Computed values

formula & space group & system & functional & density of states within about 0.2 eV of the Fermi energy [states/eV per atom] \\
\hline
Ti$_4$AuInC$_2$ & P$\bar{6}$m2 & (11$\bar{2}$0) slab, 4.6 Å slab & HSE & 0.467 \\
Ag$_8$In$_3$ & C2/m & (110) slab, 3.7 Å slab & BEEF-vdW & 0.419 \\
Nb4InC2P & P-6m2 & - & r2SCAN+SOC & 0.420 \\
Hf$_6$In$_2$N & P$\bar{3}$m1 & (0001) slab, 10.2 Å slab & GGA-PBEsol & 1.283 \\